Calculated properties

With RPBE, we obtain for PtCd$_2$In(11$\bar{2}$6) [P6$_3$/mmc] a surface formation energy of 0.6 J m-2.